According to r2SCAN+rVV10, a ruthenium substitutional on germanium (Ru_Ge) in Ge4Se3S (P-1) (ordered alloy, Wyckoff position 2i with 1 S and 2 Se neighbors at an average distance of 2.53 Å) has a shortest Ru–S separation, defect charge 0 of 2.45 angstrom, a distance of the Ru atom from the lattice site, charge 0 of 0.94 angstrom, a shortest Ru–S separation, defect charge -1 of 2.46 angstrom and a distance of the Ru atom from the lattice site, charge -1 of 0.92 angstrom.